orthorhombic Ta2TiZrN4 in Pmm2
functional: HSE06 hybrid DFT
density of states within about 0.4 eV of the Fermi level: 0.268 states/eV per atom

A15 trichromium silicide, Cu_{Cr}, 1 of 24 replaced
functional: DFT (PBEsol)
density of states within about 0.4 eV of the Fermi level: 0.732 states/eV per atom

tetragonal Zn2Ru2YC in P4/mmm, N_{C}, 1 of 4 replaced
functional: r²SCAN+SOC
density of states within about 0.4 eV of the Fermi level: 0.407 states/eV per atom

hexagonal V2WTaS8 in P-6m2, Cl_{S} (site 4 of 4), 1 of 24 replaced
functional: DFT-LDA
density of states within about 0.4 eV of the Fermi level: 0.585 states/eV per atom
spin polarisation near the Fermi level: -3.47 %
net spin moment of the cell: 1.819 μB
largest spin moment on one atom: 0.367 μB

orthorhombic CuNiCoTi in Pmmm, Pt_{Ni}, 1 of 8 replaced
functional: DFT (PBEsol)
density of states within about 0.4 eV of the Fermi level: 0.422 states/eV per atom

trigonal Ta2CSeTe in P3m1, N_{C}, 1 of 7 replaced
functional: MVS
density of states within about 0.4 eV of the Fermi level: 0.231 states/eV per atom

VCo3 in Pm-3m, W substituting for V, 1 in 8
functional: HSEsol
density of states within about 0.4 eV of the Fermi level: 0.391 states/eV per atom

Sc4RhPt2Pd in R-3m
functional: OFR2
density of states within about 0.4 eV of the Fermi level: 0.586 states/eV per atom

monoclinic W3Si5C8 in Cm
functional: r²SCAN+SOC
density of states within about 0.4 eV of the Fermi level: 0.195 states/eV per atom

monoclinic Ga6Ni5 in C2/m, O_{i}^×, supercell size: 33 atoms
functional: DFT (PBEsol)
remark: doubtful: it relaxed to a cell whose proportions differ from the given one's by over 8%
density of states within about 0.4 eV of the Fermi level: 0.399 states/eV per atom

monoclinic ZrHf3Se6Te2 in P2/m, Hf_{Te}^×, supercell size: 24 atoms
functional: rVV10
density of states within about 0.4 eV of the Fermi level: 0.437 states/eV per atom

rhombohedral In3Te4 in R-3m
functional: DFT-LDA
density of states within about 0.4 eV of the Fermi level: 0.275 states/eV per atom

Ca2Ir3PtSi4 in C222, Ga substituting for Si (site 2 of 3), 1 in 12
functional: HSE12s
density of states within about 0.4 eV of the Fermi level: 0.364 states/eV per atom

monoclinic Ni2Ti3Si4 in C2/m, Co_{Ni}, 1 of 8 replaced
functional: HSE06 hybrid DFT
density of states within about 0.4 eV of the Fermi level: 0.347 states/eV per atom

tetragonal Cu9AuPt2 in P4/mmm
functional: HSE06 hybrid DFT
density of states within about 0.4 eV of the Fermi level: 0.196 states/eV per atom

hexagonal PdSrTe in P-6m2, V_{Te}^× (site 2 of 2), supercell size: 36 atoms
functional: BEEF-vdW
density of states within about 0.4 eV of the Fermi level: 0.127 states/eV per atom